{"formula": "gallium zinc oxide (amorphous, 1 Ga per 5 Zn)", "case": "Zn atom (neighbours O at 1.92, 1.96, 1.99 and 2.10 Å; nearest metal Zn at 2.79 Å; 4.49 Å from the defect) at an O vacancy (charge +1; the missing O was bonded to 1 Ga and 3 Zn; nearest metals Ga at 1.5 Å, Zn at 1.9 Å, Zn at 2.2 Å, Zn at 2.3 Å and Zn at 3.4 Å)", "xc": "LAK on r2SCAN geometries", "remark": "a learned potential made the glass; this form is never the stable one in HSE06", "net s spin on the atom (in its PAW sphere) [electrons]": 0.002, "net p spin on the atom (in its PAW sphere) [electrons]": 0.003, "net d spin on the atom (in its PAW sphere) [electrons]": 0.003}
{"formula": "aqueous oxidation of the Si-Si bond of Si(OH)F-Si on an edge of a ten-atom cage cut from silicon and capped with H, as on a (100) face (a cluster model of silicon) by peracetic acid", "case": "extra explicit H2O: 3, etchant: 1 mol/L, reaction type: multistep oxidation", "xc": "ωB97M-V/C-PCM//B3LYP-D4", "remark": "this method missed its lab check; the change with temperature is unreliable", "log10 of the Eyring rate per bond in s⁻¹ (80 °C, 1 mol/L of etchant)": -1.9}
{"formula": "surface reaction cyclo[C(CH₂CH₃)CH₂CH₂CH₂CH](ads) → cyclo[C(CH₂CH₃)CH₂CH₂CHCH](ads) + H(ads) on Ru(101̄5)", "xc": "optB88-vdW//rev-vdW-DF2", "remark": "the same calculation in rev-vdW-DF2 missed its lab check", "activation barrier from the adsorbed reactant [eV]": 0.25, "energy of the transition state relative to the gas-phase reactant [eV]": -1.85}
{"formula": "a-In–Ga–Zn–O with cation ratio In:Ga:Zn = 3:2:1", "case": "O atom (bonded to 4 In; 3.26 Å from the defect) at interstitial H (charge -1; as H on metal; nearest metals In at 1.7 Å, Zn at 2.8 Å, In at 3.1 Å, Ga at 3.2 Å and Ga at 3.2 Å)", "xc": "r2SCAN meta-GGA", "remark": "such values missed their lab check; a learned potential made the glass; usually not the lowest form at this charge", "quadrupole coupling C_Q of ¹⁷O [MHz]": 1.47, "field-gradient asymmetry η": 0.86}
{"formula": "amorphous In-Ga-Zn oxide (In:Ga:Zn = 2:1:1)", "case": "H atom (of a hydroxyl; nearest O at 1.022 and 1.53 Å; its O has Zn at 2.04 Å (which has 4 O), In at 2.14 Å (6 O), Ga at 2.18 Å (5 O)) at interstitial H (charge +1; as a hydroxyl; nearest metals Zn at 2.4 Å, Ga at 2.5 Å, In at 2.6 Å, In at 2.7 Å and In at 2.7 Å)", "xc": "LAK on r2SCAN geometries", "remark": "such values missed their lab check, which had only other elements; a learned potential made the glass", "quadrupole coupling C_Q of ²H [MHz]": 0.137, "field-gradient asymmetry η": 0.07}
{"formula": "polar orthorhombic (Pca21) HfO2 with Al on 6.25% of the cation sites and compensating vacancies on 1.56% of the O sites", "case": "clamped to the polar phase's (111) plane at -2% biaxial strain, in its own lowest orientation, one quasi-random Hf30Al2O63 cell", "xc": "DFT-LDA", "remark": "not checked against measurements; the best-oriented polar phase is strongly distorted", "computed band gap (counting any defect levels) [eV]": 4.00}
{"formula": "indium zinc oxide (amorphous, 1 In per 2 Zn)", "case": "Zn atom (bonded to 4 O; 2.61 Å from the defect) at interstitial H (charge +1; as a hydroxyl; nearest metals Zn at 2.4 Å, Zn at 2.6 Å, Zn at 2.6 Å, Zn at 2.6 Å and Zn at 2.7 Å)", "xc": "HSE06 on r2SCAN geometries", "remark": "such values missed their lab check; a learned potential made the glass; the structure isn't a minimum in HSE06", "quadrupole coupling C_Q of ⁶⁷Zn [MHz]": 31.5}
{"formula": "non-crystalline SiO₂ with 4.1 surface OH groups per square nanometer", "case": "reaction [C2H3O2]* + HfI4 → I* + [C2H3O2]HfI3 at a full inhibitor layer of acetic acid (bound by AcOH + OH* → C2H3O2* + H2O; 3.4 per nm²), surface cell area 1.45 nm², p = 10 Pa", "xc": "transition-state theory on rev-vdW-DF2//r2SCAN+rVV10", "remark": "not checked against measurements; one patch of a glass that a learned potential made; the slab has a lower form; with estimated vibrations", "log10 of the rate constant of the reaction from the adsorbed state in s⁻¹ (250 °C)": -4.6}
{"formula": "an O vacancy near the interface of monoclinic HfO2(001) on amorphous SiO2", "case": "5.9 Å into the monoclinic HfO2 from interface 1, at a site bonded to 3 Hf", "xc": "HSE06 hybrid DFT", "remark": "one site in one model; this method missed its lab check", "transition level above valence band of monoclinic HfO2 (+2/+1) [eV]": 3.57, "transition level below conduction band of monoclinic HfO2 (+2/+1) [eV]": 2.11, "transition level above valence band of amorphous SiO2 (+2/+1) [eV]": 4.13, "transition level below conduction band of amorphous SiO2 (+2/+1) [eV]": 3.34, "transition level above valence band of monoclinic HfO2 (+1/0) [eV]": 4.05, "transition level below conduction band of monoclinic HfO2 (+1/0) [eV]": 1.63}
{"formula": "melt-quenched amorphous InGaZnO₄ (quench rate 3 K/ps)", "case": "In atom (bonded to 6 O; 2.97 Å from the defect) at interstitial H (charge +1; as a hydroxyl; nearest metals Zn at 2.4 Å, Zn at 2.4 Å, In at 2.5 Å, Ga at 2.6 Å and Ga at 2.9 Å)", "xc": "HSE06 on r2SCAN geometries", "remark": "such values missed their lab check, which had only other elements; a learned potential made the glass; includes a lasting rearrangement of the glass", "quadrupole coupling C_Q of ¹¹⁵In [MHz]": -143}
{"formula": "Rh", "sg": "Fm3̄m", "case": "rhenium-vacancy complex, most stable configuration on the diffusion path", "xc": "r2SCAN meta-GGA", "remark": "a rival form or path lies close; the same calculation in PBEsol missed its lab check", "lowest principal value of the elastic dipole (positive if it expands the crystal) [eV]": -7.4, "middle principal value of the elastic dipole (positive if it expands the crystal) [eV]": -7.3, "highest principal value of the elastic dipole (positive if it expands the crystal) [eV]": -7.3}
{"formula": "a 3-atom Pt cluster on bare NiSi(010), in the setting Pnma, whose b is the shortest axis", "case": "lowest form found, including any reaction with the surface", "xc": "r2SCAN+rVV10", "remark": "this method missed its lab check; may include a change of the surface itself; it reacts with the surface, and a lower structure may well be missing; the thin slab distorts; the surface is metastable, as it has a lower form", "binding energy per atom against isolated adatoms (positive if bound) [eV]": 0.17, "energy per atom relative to the bulk metal [eV]": -1.17, "binding energy per atom against free atoms (positive if bound) [eV]": 7.28}
{"formula": "silicon nitride wet-etch step in which H2O cleaves the Si-N bond of the model cluster Si(NH₂)₂(OH)-N(SiH₃)₂ in aqueous solution", "case": "associative route in pure H₂O, 3 explicit waters in addition to the reactants", "xc": "r2SCAN-D4/SMD//B3LYP-D4", "remark": "this method missed its lab check; probably overstates the barrier, as another protonated group would leave first; ωB97M-V's Si-N barriers are far below those from measured etch rates", "Gibbs energy barrier at 25 °C (largest rise from the reactants or any minimum reached first, even off the path) [kJ/mol]": 67.7, "log10 of the Eyring rate per bond in s⁻¹ (25 °C, in pure water)": 0.9}
{"formula": "indium gallium oxide (amorphous, 1 In per 2 Ga)", "case": "O atom (bonded to 1 In and 2 Ga; 2.41 Å from the defect) at interstitial H (charge +1; as a hydroxyl; nearest metals Ga at 2.4 Å, Ga at 2.4 Å, Ga at 2.7 Å, Ga at 2.8 Å and Ga at 3.0 Å)", "xc": "HSE06 on r2SCAN geometries", "remark": "such values missed their lab check; a learned potential made the glass; includes a lasting rearrangement of the glass", "quadrupole coupling C_Q of ¹⁷O [MHz]": 5.86}
{"formula": "fluorine-passivated Si(100)-2×1 surface with one fluorine atom on each dimer atom", "case": "etch step (*Si)SiF3 + HCl(g) → *SiH + SiClF3(g) (HCl breaking the last Si-Si back bond; once the site has reacted with 2 F2), supercell cross-section 1.18 nm²", "xc": "rev-vdW-DF2//r2SCAN+rVV10", "remark": "r2SCAN+rVV10 missed its lab check on barriers; may include the relief of strain in an etched pit", "reverse barrier (from the adsorbed products) [eV]": 2.70}
{"formula": "T-phase (P42/nmc) Hf₀.₅Zr₀.₅O₂ (100) film with 8 layers of metal ions and vacuum on both sides", "case": "indices defined for lattice constants 3.6, 3.6, 5.2 Å, hafnium and zirconium occupying alternate planes, double-sided adsorption with 3 H₂O per side in a 37 Å² cell", "xc": "one-shot HSE06 on r2SCAN+rVV10 orbitals and geometries", "remark": "the same calculation in r2SCAN+rVV10 missed its lab check; it may have no barrier to the lower form; only metastable", "surface energy (mean of both faces, relative to the crystal and free H2O at 0 K) [J/m²]": -0.18}